{"formula": "α-cristobalite SiO2(101) with 4.9 single silanols per nm²", "case": "band of the O-H stretch of OH bonded to Hf and Si (one mode per cell) at the reacting site before the step O-Hf(NEtMe)(OH)2* + H2O → O-Hf(OH)3* + HNEtMe (earlier: Hf(NEtMe)4 binds at O-H and loses NEtMe as HNEtMe, then H2O replaces the grafted group's NEtMe with OH, releasing HNEtMe (twice)), 1.6 nm² cell", "xc": "PBEsol", "remark": "such values missed their lab check in r2SCAN+rVV10", "harmonic wavenumber [cm-1]": 3537}